First-principles data

Zn3BeO4 (I-42m), neutral O vacancy (V_{O})
functional: HSE
change of the net moment by a vacancy: 0.00 μB

VIr2 (P4/mmm), neutral Ir vacancy (Vac_{Ir})
functional: r²SCAN
change of the net moment by a vacancy: 0.00 μB

NiGeTeO6 (P-31c), neutral O vacancy
functional: r2SCAN+U
change of the net moment by a vacancy: 0.00 μB

Sc4AlN3 (P6_3/mmc), neutral N vacancy (V_{N})
functional: r²SCAN
change of the net moment by a vacancy: 0.00 μB

PtSnSb (P2/m), neutral Sn vacancy (V_{Sn})
functional: r²SCAN
change of the net moment by a vacancy: 0.00 μB

AgHg2AlSe4 (I-4), neutral Hg vacancy
functional: r2SCAN+rVV10
change of the net moment by a vacancy: 0.00 μB

Ba3Sn2O7 (I4/mmm), neutral O vacancy
functional: r²SCAN
change of the net moment by a vacancy: 0.00 μB

KHf2N3 (Cmcm), neutral N vacancy (V_{N})
functional: r²SCAN
change of the net moment by a vacancy: 0.00 μB